{"formula": "tetragonal CaZnGe", "sg": "P4/nmm, No. 129", "xc": "PET-MAD-S 1.6 (machine-learned potential)", "elastic constant C44 [GPa]": 39.60, "Poisson's ratio (Hill average)": 0.239, "longitudinal speed of sound in a polycrystal [km/s]": 4.675, "transverse speed of sound in a polycrystal [km/s]": 2.738, "elastic Debye temperature [K]": 328.1}
{"formula": "Mg2ScCu", "sg": "I4/mmm", "xc": "PET-OMat-S (machine-learned potential)", "elastic constant C44 [GPa]": 37.14, "Poisson's ratio (Hill average)": 0.287, "longitudinal speed of sound in a polycrystal [km/s]": 5.174, "transverse speed of sound in a polycrystal [km/s]": 2.826, "elastic Debye temperature [K]": 347.6}
{"formula": "tetragonal AgIn3As2Te2", "sg": "P-4m2, No. 115", "xc": "PET-OMAD-S (machine-learned potential)", "volume [Å³ per atom]": 30.6}
{"formula": "W3Te4", "sg": "P63/m", "case": "-1.5% uniaxial strain along [1-100]", "xc": "PET-OMat-S (machine-learned potential)", "volume [Å³ per atom]": 24.8}
{"formula": "LiLa2AuO2Se2", "sg": "P-4m2", "xc": "WC", "hole mass (harmonic mean over directions) [m_e]": 0.463}
{"formula": "monoclinic Zn2Sn2S3Se", "sg": "Cm, No. 8", "xc": "WC", "hole mass (harmonic mean over directions) [m_e]": 0.845}
{"formula": "hexagonal TaNi5", "sg": "P-62m, No. 189", "case": "-1.5% [0001] uniaxial strain", "xc": "PBEsol", "density of states within about 0.2 eV of the Fermi level [states/eV per atom]": 0.749, "energy relative to the unstrained cell [meV/atom]": 2.523, "uniaxial stress, positive in tension [GPa]": -4.780}
{"formula": "tetragonal MgGe3O4", "sg": "I4mm, No. 107", "xc": "rVV10", "remark": "doubtful", "hole mass (harmonic mean over directions) [m_e]": 2.085}
{"formula": "hexagonal NaZnP", "sg": "P-6m2, No. 187", "xc": "PBEsol", "bulk modulus [GPa]": 46}
{"formula": "TiGe", "sg": "Immm", "xc": "PBEsol", "density of states within about 0.2 eV of the Fermi level [states/eV per atom]": 0.690}
{"formula": "monoclinic Ge5Se6", "sg": "C2/m, No. 12", "xc": "r2SCAN", "formation energy [eV per atom]": -0.15}
{"formula": "hexagonal BeO", "sg": "P6_3/m, No. 176", "xc": "r2SCAN", "remark": "without LO-TO splitting", "highest zone-center phonon [cm⁻¹]": 1058, "expt.": "BeO (bromellite, P63mc): highest zone-centre phonon 1097 cm⁻¹ (Raman)"}